First-principles data

| crystal | case | theory | remark | result |
|---|---|---|---|---|
| surface reaction Si2H6* + Cl* ⟶ SiH3SiH2* + HCl* over Si-terminated CoSi2(111) with 9.0 nm⁻² of preadsorbed Cl | slab cell with a surface area of 1.12 nm² | optB88-vdW//rev-vdW-DF2 | not checked against measurements; the surface itself rearranges; the layer rearranges into a higher form than its reference, and a lower one may exist; an adsorbed state may be short-lived; may include a further rebuilding of the surface | reaction energy E_rxn, non-interacting separate adsorbates 1.27 eV |
| magnesium-doped 4H-SiC (P6_3mc) containing 3.0×10²¹ cm⁻³ of substitutional Mg_C (6.25% of that sublattice) | periodic array of neutral dopants, site beside 4 Si (quasi-cubic), at the undoped r2SCAN lattice, site symmetry 1, no spin-orbit coupling | r²SCAN | not checked against measurements; the structure may be peculiar to so small a cell; another form is close in energy, and other methods may prefer it; the conduction band edge is ill-defined | change in energy on doping of the fourth-lowest level of the split conduction band edge 0.243 eV; spectral weight of the 4th-lowest sublevel of the split conduction band minimum 14 %; shift on doping of the fifth-lowest level into which the conduction band edge splits 0.313 eV; spectral weight of the fifth-lowest level into which the conduction band edge splits 13 %; shift on doping of the sixth-lowest level into which the conduction band edge splits 0.534 eV; spectral weight of the sixth-lowest level into which the conduction band edge splits 9.0 % |